DFT results

Compound, Symmetry, Theory, Net moment [μB per atom]
VO2, Pmn21, DFT-PBE, 0.00